Simulation summary

formula & case & functional & remark & ²⁷Al isotropic hyperfine coupling constant [MHz] & ²⁷Al dipolar hyperfine coupling b (A$_{∥}$ = a$_{iso}$ + 2b) [MHz] \\
\hline
aluminum nitride (AlN) & vacancy–Ca complex (V$_\text{N}$–Ca$_\text{Al}$), charge -1, spin 1/2, about C1 symmetry, nucleus: Al with 3 N at 1.88 to 1.94 Å, 3.17 Å from the atom with the most spin & DD-PBE0 on HSE06 geometries & the isotropic part lacks core polarization & 118 & 11.4 \\
theta-alumina & vacancy–N complex (V$_\text{Al}$–N$_\text{O}$), charge -3, spin 1/2, on the Al site with 4 O at a mean 1.77 Å and the O site with 3 Al at a mean 1.83 Å, about Cs symmetry, nucleus: Al with 6 O at 1.80 to 2.08 Å, part of the defect, 6.52 Å from the atom with the most spin & PBEsol on HSE06 geometries & the isotropic part lacks core polarization & 0.01 & 0.07 \\